DFT results

formula	system	method	remark	Bader charge on core-ionised V, counting the hole's positive charge [e]	ΔN_Bader of the adsorbate (core-hole state minus ground state, overestimates charge transfer)
a-SiO2 with OH coverage of 4.1 nm⁻²	V atom (in C3H7O2V; bonded to 2 O, and to 2 O of the surface) of the adsorbed product of the step O-H* + O-VO(OiPr)2* → (O)2VO(OiPr)* + iPrOH (earlier: VO(OiPr)3 binds at O-H and loses OiPr as iPrOH), coverage 0.69 per nm²	r²SCAN on r²SCAN+rVV10 geometries	one small patch, and a learned potential made the glass; the surface is metastable, as it has a lower form; the product may have lower forms; less sure, as electrons probably drifted into a level that the hole pulls down	1.91	0.58